Computed values

r2SCAN meta-GGA gives RuCo₆ (R3̄m, rhombohedral) (remark: doubtful) a single-crystal elastic constant C44 of 94.21 GPa and a ν (Hill average) of 0.284.